First-principles data

tetragonal W2B [#140], under -2% of biaxial strain in the (001) plane
functional: PBE
electronic density of states near the Fermi level (within about 0.4 eV): 0.545 states/eV per atom

rhombohedral ordered Sn0.125Ge0.625Si0.25 [#160], neutral germanium monovacancy (VGe) (site 4 of 5), 32-atom cell
functional: TPSS
electronic density of states near the Fermi level (within about 0.4 eV): 0.188 states/eV per atom

tetragonal ZrNbO4 [#115], substitutional silicon impurity at the niobium site (SiNb), under -2.4% of biaxial strain in the (001) plane, 1 in 4
functional: PBEsol
remark: doubtful
electronic density of states near the Fermi level (within about 0.4 eV): 0.446 states/eV per atom

VS2, sheet
functional: PBE
electronic density of states near the Fermi level (within about 0.4 eV): 0.547 states/eV per atom
near-EF spin polarization: -0.70 %
largest atomic spin magnetic moment: 0.400 Bohr magnetons